Simulation summary

gas-phase dissociation AsCl2(NEt2)⁺ → AsCl2⁺ + NEt2 / ωB97M-V//ωB97X-D3(BJ) (remark: not checked against measurements; the ion is at best metastable) / dissociation energy D_0: 2.90 eV
AlCl2⁺ + GeH3 dissociation channel of isolated Al(GeH3)Cl2⁺ / ωB97M-V//ωB97X-D3(BJ) (remark: not checked against measurements) / dissociation energy D_0: 1.27 eV
gas-phase bond cleavage in MoOF4⁻ yielding MoF4 + O⁻ / ωB97M-V//ωB97X-D3(BJ) (remark: not checked against measurements; unsure, as CCSD(T) disagrees) / dissociation energy D_0: 7.62 eV
reaction C2HCl3⁺(g) → CCl2CH(g) + Cl⁺(g), parent molecule: trichloroethylene / ωB97M-V//ωB97X-D3(BJ) (remark: not checked against measurements) / dissociation energy D_0: 7.85 eV
the gas-phase dissociation ZnEt(OH)⁺ → Zn(OH)⁺ + C2H5 / ωB97M-V//ωB97X-D3(BJ) (remark: not checked against measurements) / dissociation energy D_0: 2.29 eV
reaction TiOF2⁺(g) → TiF2(g) + O⁺(g) / ωB97M-V//ωB97X-D3(BJ) (remark: not checked against measurements) / dissociation energy D_0: 8.81 eV
Ru(CO)2(N2)⁻(g) → Ru(CO)(N2)⁻(g) + CO(g) / ωB97M-V//ωB97X-D3(BJ) (remark: not checked against measurements) / dissociation energy D_0: 1.75 eV
gas-phase dissociation SiMe2(NCO)⁺ → SiMe2 + NCO⁺ / ωB97M-V//ωB97X-D3(BJ) (remark: not checked against measurements) / dissociation energy D_0: 9.25 eV
reaction SiOF2⁺(g) → SiF2(g) + O⁺(g) / ωB97M-V//ωB97X-D3(BJ) (remark: not checked against measurements) / dissociation energy D_0: 7.34 eV
the gas-phase dissociation SiMe3I⁻ (in loosely held pieces) → SiMe3⁻ + I / ωB97M-V//ωB97X-D3(BJ) (remark: not checked against measurements; the ion is at best metastable; a dipole-bound anion wouldn't show in this basis) / dissociation energy D_0: 2.38 eV
gas-phase dissociation GeMeCl3⁻ → GeMeCl2⁻ + Cl / ωB97M-V//ωB97X-D3(BJ) (remark: not checked against measurements) / dissociation energy D_0: 2.36 eV
gas-phase dissociation TiCpBr3⁻ → TiCpBr2⁻ + Br / ωB97M-V//ωB97X-D3(BJ) (remark: not checked against measurements; far from the other functionals) / dissociation energy D_0: 3.50 eV